Calculated properties

According to PBEsol, the (H_i–O_N) defect complex in h-BN (No. 194) (defect charge 0, Cs point symmetry, lattice constants taken from experiment) has a H–B bond length at the defect of 1.209 angstrom and an average O–B bond length over 2 bonds to the defect O of 1.442 angstrom.